Simulation summary

NiRhTe4 [C2/m]
functional: r2SCAN+rVV10
unscreened Drude plasma frequency ħω_p: 4.21 eV
lowest bare plasma energy over all polarisations: 3.34 eV
lowest plasmon energy: 18.62 eV
plasmonic quality factor −ε1/ε2 at 633 nm: 0.24
solar absorptance at zero transmittance: 39 %
visible transmittance T_vis at a film thickness of 10 nm: 23 %

rhombohedral Sr2Pt3Sn [R-3m, No. 166]
functional: DFT (r2SCAN)
unscreened Drude plasma frequency ħω_p: 5.11 eV
lowest bare plasma energy over all polarisations: 4.13 eV
lowest plasmon energy: 11.66 eV
plasmonic quality factor −ε1/ε2 at 633 nm: 0.71
solar absorptance at zero transmittance: 34 %
visible transmittance T_vis at a film thickness of 10 nm: 36 %

La3Ni2Zn4 [C2/m]
functional: DFT (r2SCAN)
unscreened Drude plasma frequency ħω_p: 3.98 eV
lowest bare plasma energy over all polarisations: 3.44 eV
lowest plasmon energy: 12.28 eV
plasmonic quality factor −ε1/ε2 at 633 nm: 0.50
solar absorptance at zero transmittance: 32 %
visible transmittance T_vis at a film thickness of 10 nm: 28 %

rhombohedral LaCu2Al [R-3m, No. 166]
functional: DFT (r2SCAN)
unscreened Drude plasma frequency ħω_p: 4.61 eV
lowest bare plasma energy over all polarisations: 3.59 eV
lowest plasmon energy: 12.25 eV
plasmonic quality factor −ε1/ε2 at 633 nm: 0.75
solar absorptance at zero transmittance: 38 %
visible transmittance T_vis at a film thickness of 10 nm: 38 %

tetragonal Pt5TlSi [P4/mmm, No. 123]
functional: DFT (r2SCAN)
unscreened Drude plasma frequency ħω_p: 4.61 eV
lowest bare plasma energy over all polarisations: 4.00 eV
plasmonic quality factor −ε1/ε2 at 633 nm: 0.01
solar absorptance at zero transmittance: 38 %
visible transmittance T_vis at a film thickness of 10 nm: 17 %
average interband ε₂ between 800 and 2500 nm: 37

monoclinic Ca2LaRuC4 [C2/m, No. 12]
functional: DFT (r2SCAN)
unscreened Drude plasma frequency ħω_p: 2.51 eV
lowest bare plasma energy over all polarisations: 1.90 eV
lowest plasmon energy: 10.29 eV
solar absorptance at zero transmittance: 60 %
visible transmittance T_vis at a film thickness of 10 nm: 32 %
spectral extent of optical hyperbolicity: 0.00 eV

Ba2MgIn3Sn4 [P-4m2]
functional: DFT (r2SCAN)
unscreened Drude plasma frequency ħω_p: 4.48 eV
lowest bare plasma energy over all polarisations: 1.03 eV
lowest plasmon energy: 10.88 eV
solar absorptance at zero transmittance: 41 %
visible transmittance T_vis at a film thickness of 10 nm: 17 %
spectral extent of optical hyperbolicity: 0.43 eV

hexagonal MgRhGa [P-6m2, No. 187]
functional: DFT (r2SCAN)
unscreened Drude plasma frequency ħω_p: 6.41 eV
lowest bare plasma energy over all polarisations: 3.81 eV
lowest plasmon energy: 14.72 eV
plasmonic quality factor −ε1/ε2 at 633 nm: 0.03
solar absorptance at zero transmittance: 39 %
visible transmittance T_vis at a film thickness of 10 nm: 24 %

tetragonal USbSe [P4/nmm, No. 129]
functional: r2SCAN+rVV10
unscreened Drude plasma frequency ħω_p: 3.99 eV
lowest bare plasma energy over all polarisations: 0.55 eV
lowest plasmon energy: 16.33 eV
solar absorptance at zero transmittance: 51 %
visible transmittance T_vis at a film thickness of 10 nm: 57 %
spectral extent of optical hyperbolicity: 0.60 eV

monoclinic Au8ZnSn2 [C2/m, No. 12]
functional: DFT (r2SCAN)
unscreened Drude plasma frequency ħω_p: 5.67 eV
lowest bare plasma energy over all polarisations: 4.86 eV
plasmonic quality factor −ε1/ε2 at 633 nm: 1.3
solar absorptance at zero transmittance: 24 %
visible transmittance T_vis at a film thickness of 10 nm: 28 %
spectral extent of optical hyperbolicity: 0.00 eV

orthorhombic NbNi6Sb [Pmm2, No. 25]
functional: DFT (r2SCAN)
unscreened Drude plasma frequency ħω_p: 3.35 eV
lowest bare plasma energy over all polarisations: 2.98 eV
lowest plasmon energy: 16.10 eV
solar absorptance at zero transmittance: 40 %
visible transmittance T_vis at a film thickness of 10 nm: 16 %
spectral extent of optical hyperbolicity: 0.00 eV

orthorhombic TmRhGe [Pnma, No. 62]
functional: DFT (r2SCAN)
unscreened Drude plasma frequency ħω_p: 3.08 eV
lowest bare plasma energy over all polarisations: 2.57 eV
lowest plasmon energy: 16.47 eV
solar absorptance at zero transmittance: 50 %
visible transmittance T_vis at a film thickness of 10 nm: 29 %
spectral extent of optical hyperbolicity: 0.00 eV

Yb3GaC [Pm-3m]
functional: DFT (r2SCAN)
unscreened Drude plasma frequency ħω_p: 2.65 eV
lowest plasmon energy: 7.23 eV
solar absorptance at zero transmittance: 54 %
visible transmittance T_vis at a film thickness of 10 nm: 41 %
average interband ε₂ between 800 and 2500 nm: 23

tetragonal YCrAl5 [P4/mmm, No. 123]
functional: DFT (r2SCAN)
unscreened Drude plasma frequency ħω_p: 5.03 eV
lowest bare plasma energy over all polarisations: 4.69 eV
lowest plasmon energy: 15.49 eV
solar absorptance at zero transmittance: 44 %
visible transmittance T_vis at a film thickness of 10 nm: 24 %
spectral extent of optical hyperbolicity: 0.00 eV

Ni2AuIn [I-4m2]
functional: DFT (r2SCAN)
unscreened Drude plasma frequency ħω_p: 5.31 eV
lowest bare plasma energy over all polarisations: 4.74 eV
plasmonic quality factor −ε1/ε2 at 633 nm: 0.36
solar absorptance at zero transmittance: 38 %
visible transmittance T_vis at a film thickness of 10 nm: 33 %
spectral extent of optical hyperbolicity: 0.00 eV

tetragonal CrMnNi2 [I4/mmm, No. 139]
functional: DFT (r2SCAN)
unscreened Drude plasma frequency ħω_p: 2.81 eV
lowest bare plasma energy over all polarisations: 1.66 eV
lowest plasmon energy: 12.49 eV
solar absorptance at zero transmittance: 38 %
visible transmittance T_vis at a film thickness of 10 nm: 9 %
spectral extent of optical hyperbolicity: 0.00 eV

orthorhombic Y3Ni4Sn4 [Immm, No. 71]
functional: DFT (r2SCAN)
unscreened Drude plasma frequency ħω_p: 3.80 eV
lowest bare plasma energy over all polarisations: 2.76 eV
lowest plasmon energy: 14.29 eV
plasmonic quality factor −ε1/ε2 at 633 nm: 0.28
solar absorptance at zero transmittance: 45 %
visible transmittance T_vis at a film thickness of 10 nm: 45 %

rhombohedral La8SiP3Cl4 [R-3m, No. 166]
functional: r2SCAN+rVV10
unscreened Drude plasma frequency ħω_p: 3.52 eV
lowest bare plasma energy over all polarisations: 2.74 eV
lowest plasmon energy: 10.91 eV
plasmonic quality factor −ε1/ε2 at 633 nm: 0.02
solar absorptance at zero transmittance: 50 %
visible transmittance T_vis at a film thickness of 10 nm: 69 %

orthorhombic Ta8B11 [Imm2, No. 44]
functional: DFT (r2SCAN)
unscreened Drude plasma frequency ħω_p: 4.17 eV
lowest bare plasma energy over all polarisations: 3.84 eV
solar absorptance at zero transmittance: 43 %
visible transmittance T_vis at a film thickness of 10 nm: 21 %
average interband ε₂ between 800 and 2500 nm: 37

cubic TiNbVW [F-43m, No. 216]
functional: DFT (r2SCAN)
unscreened Drude plasma frequency ħω_p: 5.49 eV
lowest plasmon energy: 10.17 eV
plasmonic quality factor −ε1/ε2 at 633 nm: 0.02
solar absorptance at zero transmittance: 38 %
visible transmittance T_vis at a film thickness of 10 nm: 20 %
average interband ε₂ between 800 and 2500 nm: 41

tetragonal TaRuPd2 [P4/mmm, No. 123]
functional: DFT (r2SCAN)
unscreened Drude plasma frequency ħω_p: 4.55 eV
lowest bare plasma energy over all polarisations: 3.96 eV
lowest plasmon energy: 9.45 eV
solar absorptance at zero transmittance: 38 %
visible transmittance T_vis at a film thickness of 10 nm: 10 %
spectral extent of optical hyperbolicity: 0.00 eV

cubic Ba2TiNbO6 [Fm-3m, No. 225]
functional: r2SCAN+U
unscreened Drude plasma frequency ħω_p: 3.29 eV
lowest plasmon energy: 1.49 eV
width of the transparency window above the plasmon: 2.55 eV
solar absorptance at zero transmittance: 65 %
visible transmittance T_vis at a film thickness of 10 nm: 97 %
average interband ε₂ between 800 and 2500 nm: 0.13

orthorhombic LaMgIn [Imma, No. 74]
functional: DFT (r2SCAN)
unscreened Drude plasma frequency ħω_p: 3.47 eV
lowest bare plasma energy over all polarisations: 2.72 eV
lowest plasmon energy: 11.45 eV
plasmonic quality factor −ε1/ε2 at 633 nm: 0.43
solar absorptance at zero transmittance: 38 %
visible transmittance T_vis at a film thickness of 10 nm: 24 %

tetragonal ordered MgIn0.5Al0.5 [I4/mmm, No. 139]
functional: DFT (r2SCAN)
unscreened Drude plasma frequency ħω_p: 9.26 eV
lowest bare plasma energy over all polarisations: 8.57 eV
lowest plasmon energy: 12.30 eV
plasmonic quality factor −ε1/ε2 at 633 nm: 0.92
solar absorptance at zero transmittance: 18 %
visible transmittance T_vis at a film thickness of 10 nm: 10 %